KNH2 (P21/m)
functional: r2SCAN+rVV10
root mean square displacement (RMSD) of H along the crystallographic a axis at 298 K: 0.262 Å
rms displacement u_rms of H along [010] at T = 298 K: 0.184 Å
root-mean-square displacement of hydrogen along the c axis at 298 K: 0.222 Å

beta-MnTe2O5
functional: r2SCAN+U
root mean square displacement (RMSD) of O along the crystallographic a axis at 298 K: 0.122 Å
rms displacement u_rms of O along [010] at T = 298 K: 0.113 Å
root-mean-square displacement of oxygen along the c axis at 298 K: 0.127 Å

ScCrV2O6 (P1)
functional: r2SCAN+U
root mean square displacement (RMSD) of V along the crystallographic a axis at 298 K: 0.059 Å
rms displacement u_rms of V along [010] at T = 298 K: 0.059 Å
root-mean-square displacement of vanadium along the c axis at 298 K: 0.059 Å
root mean square displacement (RMSD) of O along the crystallographic a axis at 298 K: 0.069 Å
rms displacement u_rms of O along [010] at T = 298 K: 0.068 Å
root-mean-square displacement of oxygen along the c axis at 298 K: 0.071 Å

BaAg2Se2 (Pnma)
functional: r2SCAN+rVV10
root mean square displacement (RMSD) of Ag along the crystallographic a axis at 298 K: 0.147 Å
rms displacement u_rms of Ag along [010] at T = 298 K: 0.155 Å
root-mean-square displacement of silver along the c axis at 298 K: 0.158 Å
root mean square displacement (RMSD) of Ba along the crystallographic a axis at 298 K: 0.134 Å
rms displacement u_rms of Ba along [010] at T = 298 K: 0.119 Å
root-mean-square displacement of barium along the c axis at 298 K: 0.108 Å

SrLa2S2F4 (I4/mmm)
functional: DFT (r2SCAN)
root-mean-square displacement of fluorine along the c axis at 298 K: 0.095 Å
square root of the mean-square displacement (MSD) of F along an axis normal to c at 298 K: 0.110 Å

LaCuTe2 (P2/m)
functional: r2SCAN+rVV10
root mean square displacement (RMSD) of Te along the crystallographic a axis at 298 K: 0.098 Å
rms displacement u_rms of Te along [010] at T = 298 K: 0.103 Å
root-mean-square displacement of tellurium along the c axis at 298 K: 0.107 Å

ABW-type LiZnAsO4·H2O
functional: DFT (r2SCAN)
root mean square displacement (RMSD) of O along the crystallographic a axis at 298 K: 0.140 Å
rms displacement u_rms of O along [010] at T = 298 K: 0.136 Å
root-mean-square displacement of oxygen along the c axis at 298 K: 0.148 Å

MgGaCrS4 (Imma)
functional: DFT (r2SCAN)
root mean square displacement (RMSD) of Cr along the crystallographic a axis at 298 K: 0.080 Å
rms displacement u_rms of Cr along [010] at T = 298 K: 0.077 Å
root-mean-square displacement of chromium along the c axis at 298 K: 0.078 Å
root mean square displacement (RMSD) of S along the crystallographic a axis at 298 K: 0.086 Å
rms displacement u_rms of S along [010] at T = 298 K: 0.085 Å
root-mean-square displacement of sulfur along the c axis at 298 K: 0.085 Å

ZnScAlO4 (Imma)
functional: DFT (r2SCAN)
root mean square displacement (RMSD) of Al along the crystallographic a axis at 298 K: 0.061 Å
rms displacement u_rms of Al along [010] at T = 298 K: 0.067 Å
root-mean-square displacement of aluminum along the c axis at 298 K: 0.060 Å
root mean square displacement (RMSD) of O along the crystallographic a axis at 298 K: 0.066 Å
rms displacement u_rms of O along [010] at T = 298 K: 0.068 Å
root-mean-square displacement of oxygen along the c axis at 298 K: 0.066 Å

KAuSe2 (P4/mbm)
functional: r2SCAN+rVV10
root-mean-square displacement of potassium along the c axis at 298 K: 0.138 Å
square root of the mean-square displacement (MSD) of K along an axis normal to c at 298 K: 0.156 Å
root-mean-square displacement of gold along the c axis at 298 K: 0.093 Å
square root of the mean-square displacement (MSD) of Au along an axis normal to c at 298 K: 0.121 Å
root-mean-square displacement of selenium along the c axis at 298 K: 0.106 Å
square root of the mean-square displacement (MSD) of Se along an axis normal to c at 298 K: 0.127 Å

Ba2AgF8 (Immm)
functional: DFT (r2SCAN)
root mean square displacement (RMSD) of F along the crystallographic a axis at 298 K: 0.139 Å
rms displacement u_rms of F along [010] at T = 298 K: 0.150 Å
root-mean-square displacement of fluorine along the c axis at 298 K: 0.129 Å

ZnAlAsS (R3m)
functional: DFT (r2SCAN)
root-mean-square displacement of zinc along the c axis at 298 K: 0.098 Å
square root of the mean-square displacement (MSD) of Zn along an axis normal to c at 298 K: 0.111 Å
root-mean-square displacement of aluminum along the c axis at 298 K: 0.091 Å
square root of the mean-square displacement (MSD) of Al along an axis normal to c at 298 K: 0.090 Å
root-mean-square displacement of arsenic along the c axis at 298 K: 0.088 Å
square root of the mean-square displacement (MSD) of As along an axis normal to c at 298 K: 0.085 Å

AuCrSe4 (P2/m)
functional: DFT (r2SCAN)
root mean square displacement (RMSD) of Se along the crystallographic a axis at 298 K: 0.097 Å
rms displacement u_rms of Se along [010] at T = 298 K: 0.087 Å
root-mean-square displacement of selenium along the c axis at 298 K: 0.098 Å

NiTi3S6 (R-3)
functional: DFT (r2SCAN)
root-mean-square displacement of nickel along the c axis at 298 K: 0.089 Å
square root of the mean-square displacement (MSD) of Ni along an axis normal to c at 298 K: 0.098 Å
root-mean-square displacement of titanium along the c axis at 298 K: 0.085 Å
square root of the mean-square displacement (MSD) of Ti along an axis normal to c at 298 K: 0.086 Å
root-mean-square displacement of sulfur along the c axis at 298 K: 0.078 Å
square root of the mean-square displacement (MSD) of S along an axis normal to c at 298 K: 0.077 Å

Ca3MnN3 (Cmcm)
functional: DFT (r2SCAN)
root mean square displacement (RMSD) of N along the crystallographic a axis at 298 K: 0.083 Å
rms displacement u_rms of N along [010] at T = 298 K: 0.084 Å
root-mean-square displacement of nitrogen along the c axis at 298 K: 0.086 Å

CrPTeS3 (C2/m)
functional: r2SCAN+rVV10
root mean square displacement (RMSD) of Te along the crystallographic a axis at 298 K: 0.088 Å
rms displacement u_rms of Te along [010] at T = 298 K: 0.098 Å
root-mean-square displacement of tellurium along the c axis at 298 K: 0.122 Å
root mean square displacement (RMSD) of S along the crystallographic a axis at 298 K: 0.117 Å
rms displacement u_rms of S along [010] at T = 298 K: 0.122 Å
root-mean-square displacement of sulfur along the c axis at 298 K: 0.133 Å

BaCaMgSbAs (Cmc21)
functional: r2SCAN+rVV10
root mean square displacement (RMSD) of Mg along the crystallographic a axis at 298 K: 0.096 Å
rms displacement u_rms of Mg along [010] at T = 298 K: 0.106 Å
root-mean-square displacement of magnesium along the c axis at 298 K: 0.119 Å
root mean square displacement (RMSD) of Sb along the crystallographic a axis at 298 K: 0.091 Å
rms displacement u_rms of Sb along [010] at T = 298 K: 0.096 Å
root-mean-square displacement of antimony along the c axis at 298 K: 0.108 Å

BaCr4S7 (P21/c)
functional: DFT (r2SCAN)
root mean square displacement (RMSD) of S along the crystallographic a axis at 298 K: 0.101 Å
rms displacement u_rms of S along [010] at T = 298 K: 0.085 Å
root-mean-square displacement of sulfur along the c axis at 298 K: 0.083 Å

IrS2 (Pnma)
functional: DFT (r2SCAN)
root mean square displacement (RMSD) of Ir along the crystallographic a axis at 298 K: 0.051 Å
rms displacement u_rms of Ir along [010] at T = 298 K: 0.049 Å
root-mean-square displacement of iridium along the c axis at 298 K: 0.053 Å
root mean square displacement (RMSD) of S along the crystallographic a axis at 298 K: 0.062 Å
rms displacement u_rms of S along [010] at T = 298 K: 0.060 Å
root-mean-square displacement of sulfur along the c axis at 298 K: 0.062 Å

double perovskite Ca2InTaO6
functional: DFT (r2SCAN)
root mean square displacement (RMSD) of Ta along the crystallographic a axis at 298 K: 0.056 Å
rms displacement u_rms of Ta along [010] at T = 298 K: 0.055 Å
root-mean-square displacement of tantalum along the c axis at 298 K: 0.056 Å
root mean square displacement (RMSD) of O along the crystallographic a axis at 298 K: 0.082 Å
rms displacement u_rms of O along [010] at T = 298 K: 0.082 Å
root-mean-square displacement of oxygen along the c axis at 298 K: 0.085 Å

TiP-type ZrAs (P63/mmc)
functional: DFT (r2SCAN)
root-mean-square displacement of zirconium along the c axis at 298 K: 0.064 Å
square root of the mean-square displacement (MSD) of Zr along an axis normal to c at 298 K: 0.074 Å
root-mean-square displacement of arsenic along the c axis at 298 K: 0.068 Å
square root of the mean-square displacement (MSD) of As along an axis normal to c at 298 K: 0.068 Å

CoInTeO6 (P312)
functional: r2SCAN+U
root-mean-square displacement of oxygen along the c axis at 298 K: 0.074 Å
square root of the mean-square displacement (MSD) of O along an axis normal to c at 298 K: 0.068 Å

OsSbTe (P21/c)
functional: DFT (r2SCAN)
root mean square displacement (RMSD) of Os along the crystallographic a axis at 298 K: 0.054 Å
rms displacement u_rms of Os along [010] at T = 298 K: 0.052 Å
root-mean-square displacement of osmium along the c axis at 298 K: 0.052 Å
root mean square displacement (RMSD) of Sb along the crystallographic a axis at 298 K: 0.062 Å
rms displacement u_rms of Sb along [010] at T = 298 K: 0.060 Å
root-mean-square displacement of antimony along the c axis at 298 K: 0.063 Å

BaFe2(SeO3)4 (P2/c)
functional: r2SCAN+U
root mean square displacement (RMSD) of Se along the crystallographic a axis at 298 K: 0.092 Å
rms displacement u_rms of Se along [010] at T = 298 K: 0.092 Å
root-mean-square displacement of selenium along the c axis at 298 K: 0.091 Å
root mean square displacement (RMSD) of O along the crystallographic a axis at 298 K: 0.119 Å
rms displacement u_rms of O along [010] at T = 298 K: 0.105 Å
root-mean-square displacement of oxygen along the c axis at 298 K: 0.127 Å